Computed values

compound  system  functional  remark  result
clean Si(001)-2×1  band of the Si-H stretch of SiH bonded to three Si (one mode per cell) at the reacting site after the step SnH4(g) → SnH3* + H* (at neighbouring atoms of two dimers in one row (bare Si and bare Ge)), 2.4 nm² cell  PBEsol  not checked against measurements; the product may have lower forms  per-cell infrared absorption intensity for light polarized normal to the surface 8.3 km/mol
alpha-cristobalite SiO2 (101) surface carrying 4.9 × 10¹⁴ single silanols/cm²  band of the bend of OH bonded to Hf (mixed with the torsion of OH bonded to Si; one mode per cell) at the reacting site after the step Hf-O-H* + TiCl4 → Hf-O-TiCl3* + HCl (earlier: HfCl4 binds at O-H and loses Cl as HCl, then H2O replaces the grafted group's Cl with OH, releasing HCl (three times)), A_cell = 1.6 nm²  PBEsol  not checked against measurements; the product may have lower forms  per-cell infrared absorption intensity for light polarized normal to the surface 8.2 km/mol
β-Si3N4(10-10) surface terminated with 4.5 NH2 and 4.5 NH per nm²  band of the Si-N stretch of NH bonded to Hf and Si (one mode per cell) at the reacting site after the step N-H* + Hf(NMe2)4 → N-Hf(NMe2)3* + HNMe2, A_cell = 1.3 nm²  rev-vdW-DF2  not checked against measurements; the product may have lower forms  per-cell infrared absorption intensity for light polarized normal to the surface 120 km/mol
bare Ru(0001)  band of the C-C stretch of CH3 bonded to C (one mode per cell) at the reacting site before the step Et* + H* → C2H6 (earlier: C2H6 dissociates at a bond to H), 1.0 nm² cell  r²SCAN+rVV10  not checked against measurements  per-cell infrared absorption intensity for light polarized normal to the surface 0.7 km/mol
pristine Ir(111) slab  band of the rock of CH3 bonded to Si (the highest in wavenumber of 3 such; 3 modes per cell) at the reacting site after the step SiHMe3 → SiMe3* + H*, A_cell = 1.0 nm²  PBEsol  not checked against measurements; the product may have lower forms  per-cell infrared absorption intensity for light polarized normal to the surface 65 km/mol
amorphous HfO2 with a surface F coverage of 6.7 nm⁻²  band of the antisymmetric Hf-O stretch of O bonded to three Hf (mixed with the Hf-F stretch of F bonded to Hf; one mode per cell), A_cell = 1.2 nm²  rev-vdW-DF2  not checked against measurements; one small patch, and a learned potential made the glass  per-cell infrared absorption intensity for light polarized normal to the surface 7.2 km/mol
hydrogen-terminated 4H-SiC(0001) surface with bilayer-high steps  band of the bend of CH bonded to three Si (mixed with the antisymmetric Si-C stretch of CH bonded to three Si; 4 modes per cell) at the reacting site before the step H* + H* → H2(g) (at two neighbouring atoms of a step's edge (C-H and C-H); with very narrow terraces), A_cell = 2.6 nm²  PBEsol  not checked against measurements  per-cell infrared absorption intensity for light polarized normal to the surface 25 km/mol
amorphous InGaZnO4 surface model (OH coverage = 6.9 nm⁻²)  band of the rock of CH2 bonded to C and N (mixed with the rock of CH3 bonded to C; the higher in wavenumber of 2 such; one mode per cell) at the reacting site before the step O-SiH2(NEt2)* + H2O → O-SiH2(OH)* + HNEt2 (earlier: SiH2(NEt2)2 binds at O-H and loses NEt2 as HNEt2), A_cell = 1.2 nm²  r²SCAN+rVV10  not checked against measurements; one small patch, and a learned potential made the glass  per-cell infrared absorption intensity for light polarized normal to the surface 2.7 km/mol
OH-terminated α-Al2O3(0001) with 15.3 bridging OH nm⁻²  band of the O-H stretch of hydrogen-bonded OH bonded to two Al (the lower in wavenumber of 2 such; one mode per cell) at the reacting site after the step O-H* + (O)2MoF4* → (O)3MoF3* + HF (earlier: MoF6 binds at O-H and loses F as HF, then the grafted group loses F as HF to another O-H), A_cell = 1.4 nm²  PBEsol  not checked against measurements; the product may have lower forms; rough, from few k-points  infrared band strength per cell, summed over the two in-plane axes 430 km/mol
hydroxyl-terminated MgO(111) (bridging OH, 13.1 nm⁻²)  band of the antisymmetric deformation of CH3 bonded to N (12 modes per cell) at the reacting site after the step O-H* + Hf(NMe2)4 → O-Hf(NMe2)3* + HNMe2, A_cell = 0.9 nm²  PBEsol  not checked against measurements; the product may have lower forms  per-cell infrared absorption intensity for light polarized normal to the surface 14 km/mol
Si0.5Ge0.5(100) with OH bonded to each dimer's Si and H bonded to its Ge, alternating from side to side along the dimer row  band of the bend of GeH bonded to Ge and two Si (2 modes per cell) at the reacting site after the step O-H* + Hf(NMe2)4 → O-Hf(NMe2)3* + HNMe2, A_cell = 1.2 nm²  rev-vdW-DF2  not checked against measurements; one random arrangement of the alloy; the product may have lower forms  per-cell infrared absorption intensity for light polarized normal to the surface 1.0 km/mol
H-covered GaN(0001)  band of the Ga-H stretch of GaH bonded to three N (2 modes per cell) at the reacting site before the step H* + H* → H2(g) (at two neighbouring top atoms (Ga-H and Ga-H); with H on three top atoms in four), A_cell = 1.0 nm²  PBEsol  not checked against measurements  per-cell infrared absorption intensity for light polarized normal to the surface 46 km/mol
NH2/H-terminated AlN(10-10) (one NH2 on each surface Al, one H on each surface N)  band of the rock of CH3 bonded to C (mixed with the rock of CH3 bonded to N; the higher in wavenumber of 2 such; 2 modes per cell) at the reacting site after the step N-H* + Hf(NEtMe)4 → N-Hf(NEtMe)3* + HNEtMe, A_cell = 0.9 nm²  rev-vdW-DF2  not checked against measurements; the product may have lower forms  per-cell infrared absorption intensity for light polarized normal to the surface 0.8 km/mol
pristine Rh(111) slab  band of the umbrella of CH3 bonded to In (2 modes per cell) at the reacting site after the step InMe3 → InMe2* + Me*, A_cell = 1.0 nm²  PBEsol  not checked against measurements; the product may have lower forms  per-cell infrared absorption intensity for light polarized normal to the surface 11 km/mol
bare Mo(110)  band of the rock of CH3 bonded to C (mixed with the twist of CH2 bonded to C and Zn; the 5th highest in wavenumber of 5 such; one mode per cell) at the reacting site after the step ZnEt2 → ZnEt* + Et*, 1.1 nm² cell  rev-vdW-DF2  not checked against measurements; the product may have lower forms  per-cell infrared absorption intensity for light polarized normal to the surface 0.1 km/mol
cubic (zinc-blende) ZnS(110) with H2S adsorbed two-thirds molecularly and one-third dissociatively as SH and H, at one molecule per surface Zn site  band of the scissor of SH2 bonded to Zn (the lower in wavenumber of 2 such; one mode per cell) at the reacting site after the step S-H* + SiMe3(NMe2) → S-SiMe3* + HNMe2, A_cell = 1.2 nm²  PBEsol  not checked against measurements; the product may have lower forms; rough, from few k-points  infrared band strength per cell, summed over the two in-plane axes 4100 km/mol